Q: What does DD-PBE0 on HSE06 geometries give for a nearest-neighbor O_N–Si_N pair in beta-Si3N4 (charge -1, spin 1/2, on the N site with 3 Si at a mean 1.74 Å and the N site with 3 Si at a mean 1.74 Å, about C1 symmetry, nucleus: Si with 3 Si at 2.17 to 2.19 Å, part of the defect, 2.54 Å from the atom with the most spin) (remark: the isotropic part lacks core polarization)?
A: The isotropic HFCC of ²⁹Si is -141 MHz and the silicon-29 dipolar hyperfine coupling constant (A∥ − A_iso)/2 is 8.92 MHz.